DFT results

DFT-r2SCAN gives the point defect Pb(Ga) (site 1 of 2) in trigonal Ga₂AlAs₃ (P3m1) (1 in 8) a substitution energy of 1.98 eV.
DFT-PBE gives N substituting for C in Si4CGe3 (P1) (1 in 4) (remark: doubtful: it includes the strain energy of another functional's geometry) a substitution energy of -1.54 eV.